Computed values

With r2SCAN meta-GGA, we obtain for Al2Pd8Zn (No. 71) a colour CIELAB (L*) of 82, a colour CIELAB (a*) of -1, a colour CIELAB (b*) of 2 and a colour CIELAB (C*) of 2.
With r2SCAN meta-GGA, we obtain for Ga3PtZr3 (No. 12) a mean interband ε2 from 800 to 2500 nm of 38.